Calculated properties

formula	space group	system	method	remark	surface energy γ [J/m^2]
Rh2Co3	R-3m	(10-11) surface, 4.5 Å film	PBEsol+SOC	doubtful: it includes the strain energy of another functional's geometry	2.62
(001) V₄W₅ surface	#12	6.5 Å thick film	r2SCAN meta-GGA	-	3.86
RbBS3	P21/c	(001) surface, 11.2 Å film	r2SCAN+D3(BJ)	-	0.47
KMnSb	P4/nmm	(100) surface, 9.1 Å film	DFT (PBEsol)	not the ground state	0.48
(100) beta-lanthanum disulfide surface	-	8.0 Å thick film	DFT (PBEsol)	-	0.67
Ti3AgTe6	R-3	(11-20) surface, 6.6 Å film	N12	doubtful: it includes the strain energy of another functional's geometry	0.37
(101̄0) NiPd₂Sc₃ surface	#164	7.9 Å thick film	r2SCAN+rVV10	-	1.71
(010) GaIn₄PSb₄ surface	#8	6.7 Å thick film	DFT (PBEsol)	-	0.50
(110) AuBaS₃Sc surface	#63	3.8 Å thick film	HISS	doubtful: it includes the strain energy of another functional's geometry	0.53
Ti2NiAl	I4/mmm	(100) surface, 4.1 Å film	MEAM (force field)	-	2.04
(110) L21 InPt₂Sc surface	-	9.2 Å thick film	BLYP	doubtful: it includes the strain energy of another functional's geometry	0.70
Ti3Ir2NiGa3	P-62m	(10-10) surface, 12.3 Å film	r2SCAN+rVV10	-	2.80